Computed values

* wurtzite CdTe (space group P63mc), (10-10) surface, 4.0 Å film: PW91 electron affinity 3.49 eV; vs observed: CdTe (F-43m): electron affinity 4.4 eV (approximate value)
* CuPt-ordered Ga0.5Al0.5As (11-20), slab thickness = 16.1 Å: MS2 electron affinity 4.23 eV